Computed values

At the r2SCAN+rVV10 level, a (010) slab of MnP-type NiGe (6.9 Å thin film) shows a vacuum work function of 4.73 eV. At the LDA level, the (100) surface of ScCo2Si2 (I4/mmm) (7.5 Å film) shows a vacuum work function of 4.68 eV. According to GGA-PBEsol, a (001) slab of rock-salt ZrN (11.4 Å thin film) has a vacuum work function of 2.38 eV. When ZrN (Fm-3m) is measured, the work function is 3.9 eV. According to GGA-PBE, a (001) slab of MnP-type PtSi (9.0 Å thin film) has a vacuum work function of 4.79 eV. When PtSi (Pnma) is measured, the work function is 4.97 eV. At the GGA-PBE level, a (11-20) slab of cobalt nickel silicide CoNiSi4 (R-3m, rhombohedral) (3.8 Å thin film) shows a vacuum work function of 4.64 eV. At the GGA-PBE level, a (010) slab of WMo intermetallic (Cmmm, orthorhombic) (13.5 Å thin film) shows a vacuum work function of 4.67 eV. At the r2SCAN+SOC level, a (10-11)-oriented film of ThCu2 intermetallic (thickness ~10 Å, Zn replacing the outermost Cu atoms) shows a vacuum work function of 3.34 eV. According to GGA-PBE, a (110) slab of tungsten molybdenum silicide W2MoSi6 (Fmmm, orthorhombic) (3.9 Å thin film) has a vacuum work function of 4.80 eV. At the HSE03 level, a 2D sheet of Fe2PCl (remark: doubtful: this k-mesh is coarse for a metal) shows a vacuum work function of 5.44 eV. At the LDA level, a 2D sheet of tungsten molybdenum oxide WMoO6 (Amm2, orthorhombic) (1 layer thick) (remark: doubtful) shows a vacuum work function of 8.84 eV. According to GGA-PBE, a (001) film of CoPtNi (about 13 Å thick ({0001} on the underlying hexagonal axes), with Pd for the outermost Pt) has a vacuum work function of 4.72 eV. According to GGA-PBEsol, the (001) surface of Cu (Fm-3m) (10.7 Å film) has a vacuum work function of 4.68 eV. Experiment gives it a work function of 4.6 eV (single crystal, (001) face). According to GGA-PBE, the (10-10) surface of NbMn (R-3m) (6.0 Å film) (remark: doubtful) has a vacuum work function of 4.00 eV. At the r²SCAN level, a (100) slab of rutile WO2 (7.5 Å thin film) shows a vacuum work function of 6.11 eV. Measurements on WO2 (P21/c) find a work function of 4.95 eV. According to WC, a (010) slab of TiAl2 intermetallic (Cmmm, orthorhombic) (12.1 Å thin film) has a vacuum work function of 4.29 eV. According to r²SCAN, a (001) slab of α-ZrSi (5.3 Å thin film) has a vacuum work function of 3.96 eV.